ML Bi2Se3 on a Pt3Sn(111) electrode | r²SCAN+rVV10 with HSE06 band edges (remark: this method failed a lab check: a barrier's change between two contacts, against spectra) | p-type Schottky barrier height: 1.464 eV
crystalline Hf3NbN4 gate electrode on a-Al2O3, with 4.5 interfacial O atoms per nm² | r²SCAN with HSE06 band edges (remark: a learned potential made the glass; doubtful) | p-type Schottky barrier height: 3.622 eV
Sn3Cr gate electrode on a-Al2O3 | r²SCAN with HSE06 band edges (remark: a learned potential made the glass; doubtful) | p-type Schottky barrier height: 4.134 eV
crystalline ZrN gate electrode on a-HfO2, with 7 interfacial O atoms per nm² | r²SCAN with HSE06 band edges (remark: a learned potential made the glass; doubtful) | p-type Schottky barrier height: 3.481 eV
NbSi gate electrode on a-HfSiO4 | r²SCAN with HSE06 band edges (remark: a learned potential made the glass; doubtful) | p-type Schottky barrier height: 4.541 eV
Hf3Ti gate electrode on a-SiO2 | r²SCAN with HSE06 band edges (remark: a learned potential made the glass; doubtful) | p-type Schottky barrier height: 5.609 eV
rhombohedral Sb(0001) on top of rhombohedral Bi2Se3(0001) | r²SCAN+rVV10 with HSE06 band edges (remark: this method failed a lab check: a barrier's change between two metals on one substrate) | p-type Schottky barrier height: 1.18 eV
crystalline NbScC2 gate electrode on a-HfO2, with 2 interfacial O atoms per nm² | r²SCAN with HSE06 band edges (remark: a learned potential made the glass; doubtful) | p-type Schottky barrier height: 4.397 eV
a-Al0.9Ga0.1O1.5/4H-SiC | r²SCAN with hybrid band edges (remark: a learned potential made the glass) | valence band offset (VBO, barrier for holes from 4H-SiC into Al0.9Ga0.1O1.5): 3.201 eV
amorphous Al0.6B0.4O1.5 on GaN | r²SCAN with hybrid band edges (remark: a learned potential made the glass) | valence band offset (VBO, barrier for holes from GaN into Al0.6B0.4O1.5): 1.738 eV
a-Ta0.6Sm0.4O2.1/GaN | r²SCAN with hybrid band edges (remark: a learned potential made the glass; 4f levels left out) | valence band offset (VBO, barrier for holes from GaN into Ta0.6Sm0.4O2.1): 1.086 eV
Ag3Sb on amorphous Al2O3 | r²SCAN with HSE06 band edges (remark: a learned potential made the glass; doubtful) | p-type Schottky barrier height: 3.918 eV